Simulation summary

Rb2PbO3 (space group Pnma), (110) surface, 7.9 Å film | HSE03 | CBM depth below vacuum 2.08 eV
Sr2CuCrO3S(100) surface (space group P4/nmm, tetragonal), 9.7 Å film | DFT-r2SCAN | ionization potential (IP) 3.19 eV
gadolinium disilicate(010) surface (space group P2_1/c, monoclinic), 5.5 Å film | DFT-HSE06 | net magnetic moment μ 1.27 μ_B/atom
Pd2AuCu2, (001) film, about 9 Å thick ({110} on the underlying tetragonal axes), with Zn for the outermost Pd | DFT-r2SCAN | DOS within ~0.2 eV of E_F 0.370 states/eV per atom
K2TlPO4 (space group I-42m, tetragonal) | DFT-r2SCAN | conduction-band effective mass 1.02 m_0
titanium(IV) selenide (space group R-3m, rhombohedral) | DFT (LDA) (remark: doubtful: it includes the strain energy of another functional's geometry) | enthalpy of formation -1.12 eV/atom
Cr3GaTiSe8 (space group R3m), neutral Ga interstitial, 26-atom cell | DFT-HSE06 | calculated energy separation between the highest filled and lowest empty states 0.000 eV | total magnetization of the cell 19 μ_B | maximum spin magnetic moment on a single atom 3.203 μ_B
ReAgF6 (space group R-3, rhombohedral), Mn incorporated on the Re sublattice (Mn(Re)), 1 in 4 | HSE12s | total magnetization of the cell 8 μ_B | maximum spin magnetic moment on a single atom 2.809 μ_B
TiTa2Ru4Al (space group P4/mmm, tetragonal) | DFT-PBEsol | bulk modulus 247 GPa
Sr2Ir3CuGe4 (space group C222), Si substituting for Ge (site 1 of 3), 1 in 12 | DFT-r2SCAN | unit-cell parameter a 6.061 Å | b lattice parameter 6.123 Å | c 10.13 Å | average distance from the impurity site to the 4 nearest atoms 2.431 Å | volume change per atom -0.549 %
Y2Pt3PdGa2 (space group P3m1, trigonal), neutral Ga self-interstitial (Ga(i)), 32-atom cell, from the pure elements | OFR2 (remark: doubtful: it includes the strain energy of another functional's geometry) | defect formation enthalpy ΔH_f -0.03 eV
Ti5V7 (space group P-3m1, trigonal), Zr incorporated on the Ti sublattice (Zr(Ti)) (next to 6 V), 1 in 15 | HISS | DOS within ~0.4 eV of E_F 1.123 states/eV per atom
Rh4NiZn(010) surface (space group C2/m, monoclinic), 11.8 Å film | DFT-HSE06 (remark: doubtful: it includes the strain energy of another functional's geometry) | surface energy 2.48 J/m^2
Zr2TiGeO8 (space group Cmmm, orthorhombic), S incorporated on the O sublattice (S(O)) (next to 1 Ge and 2 Zr), 1 in 32 | DFT-r2SCAN | calculated width of the largest electronic gap close to E_F 1.409 eV | calculated energy separation between the highest filled and lowest empty states 1.409 eV
TiPtSe4, Ta incorporated on the Ti sublattice (Ta(Ti)) in a sheet, 1 in 6 | DFT-r2SCAN | ΔE_sub 1.39 eV
Y2TeS (space group R3m), (11-20) surface, 5.9 Å film | MS-PBEl | calculated bandgap energy 0.00 eV